α-cristobalite SiO₂(101) slab with 4.9 single Si–OH groups per square nanometer of surface, reaction O-H* + Ti(OtBu)4 → O-Ti(OtBu)3* + tBuOH (first ligand exchange), calculated in a cell of 1.63 square nanometers by r2SCAN+rVV10 → change in zero-point energy from the adsorbed initial state to the transition state -0.09 eV, vibrational zero-point contribution to the saddle-point energy relative to the reactants at infinite separation -0.09 eV, ZPE correction to E_ads (before reaction) 0.00 eV, ΔZPVE from isolated reactants to isolated products 0.02 eV
Si (Fd-3m), interstitial La at the perfect screw dislocation, Burgers vector 1/2⟨110⟩, line along ⟨110⟩, core structure: glide set, reconstructed with a double period, one defect per 15.4 Å of line by dielectric-dependent r2SCAN hybrid on r2SCAN geometries (remark: the same calculation in r2SCAN missed its lab check; the clean core has a lower form, which was corrected for) → binding energy to the dislocation in charge state +1 (positive = attractive) 3.58 eV
H-terminated Si₀.₅Ge₀.₅(100)-(2×1), one H per dimer atom, with added O at 3.3 nm⁻², recoil ejection of O from the surface, PKA: O with 2 O–Si bonds to the surface, depth from topmost atom: 1.36 Å, E_PKA = 12.35 eV, direction: outward normal, cell: 1.22 nm², temperature: 0 K, one trajectory by r2SCAN molecular dynamics → O kinetic energy perpendicular to the surface at 4.53 fs 10.54 eV, O kinetic energy perpendicular to the surface at 9.65 fs 7.45 eV, O kinetic energy perpendicular to the surface at 14.75 fs 5.12 eV, O kinetic energy perpendicular to the surface at 22.11 fs 3.31 eV, O kinetic energy perpendicular to the surface at 30.63 fs 2.10 eV, O kinetic energy perpendicular to the surface at 42.92 fs 1.01 eV
fluorine outdiffusion at the molybdenum (100) surface, initial state: most stable subsurface site down to 2.15 Å, final state: most stable surface site, 1.3 F atoms nm⁻² by BEEF-vdW + harmonic transition-state theory on rescaled rev-vdW-DF2 geometries and vibrations (remark: not checked against measurements) → log10 k (k in s⁻¹) at 200 °C 9.4, log10 k (k in s⁻¹) at 300 °C 9.9, log10 k (k in s⁻¹) at 400 °C 10.2